Calculated properties

[GFN1-xTB (tight binding)] MoTiS₂Se₂ (space group P3m1, #156) (remark: doubtful: it relaxed to a cell whose proportions differ from the given one's by over 8%): cell volume per atom = 19 Å^3/atom
[PBEsol] TiCo2NiSi2 (space group Pmc21), +3% uniaxial strain along [100]: unit cell dimension a = 3.622 angstrom, length of lattice vector b = 7.460 angstrom, unit-cell edge length c = 5.108 angstrom, D_calc = 6.753 g/cm^3, average nearest-neighbour interatomic distance = 2.345 angstrom, smallest first-neighbour distance of titanium = 2.492 angstrom
[PET-MAD-S 1.6 (machine-learned potential)] SnCuAu₂ (space group P4mm, #99): bulk modulus B0 = 97 GPa
[r2SCAN] aluminium diboride (AlB₂) (space group P6/mmm, #191), -1.5% equibiaxial strain in (0001): electronic DOS in a window of about ±0.2 eV centered on the Fermi energy = 0.116 states/eV per atom, strain energy Es = 8.749 meV per atom, avg. in-plane stress (+ = tension) = -10.64 GPa
[PBEsol] Ni₂RuFe₂ (space group R-3m, #166): cell volume per atom = 11 Å^3/atom
[r2SCAN] NbBiBa₂O₆ (space group P4/mmm, #123): unit cell dimension a = 4.292 angstrom, unit-cell edge length c = 8.579 angstrom, D_calc = 7.066 g/cm^3, average nearest-neighbour interatomic distance = 2.253 angstrom, smallest first-neighbour distance of niobium = 1.919 angstrom, longest Nb bond length in the first coordination shell = 2.146 angstrom
[r2SCAN] zinc-blende Sn₀.₅Ge₀.₅, 3 GPa: density of states at the Fermi level = 0.003 states/eV per atom
[PBE] VTiP₄O₁₄ (space group P1, #1), +1% equibiaxial strain in (001): maximum local spin moment = 0.792 μ_B, strain energy Es = 0.911 meV per atom, avg. in-plane stress (+ = tension) = 1.063 GPa
[optB88-vdW] VTa₂C₃ (space group P-3m1, #164): electronic DOS in a window of about ±0.2 eV centered on the Fermi energy = 0.411 states/eV per atom
[SevenNet-l3i5 (machine-learned potential)] NbAlCSi (space group R3m, #160) (remark: doubtful: it relaxed to a cell whose proportions differ from the given one's by over 8%): E_f = -0.2 eV atom⁻¹
[r2SCAN] Mo₂Ta (space group I4/mmm, #139) (remark: doubtful: it includes the strain energy of another functional's geometry): E_f = -0.2 eV atom⁻¹
[PBEsol] HfTa2Nb2C5 (space group Cm): cell volume per atom = 11 Å^3/atom